DFT results

At the harmonic transition-state theory on RPBE//rev-vdW-DF2 level, the reaction RuCp2* → Ru(Cp)* + (Cp)* on Al-terminated RuAl(100) precovered with 6.2 CH3 per nm² (1.61 nm² cell) (remark: the saddle has no imaginary mode on a rigid slab; a lower path may have been missed; DFT didn't follow the whole path; may be too fast, as any rise to the separated fragments isn't counted; the reactant is unbound in this method, so this means little) shows a log10 k_fwd (s⁻¹) at 200 °C of -14.0, a log10 k_fwd (s⁻¹) at 300 °C of -9.4 and a log10 k_fwd (s⁻¹) at 400 °C of -6.1.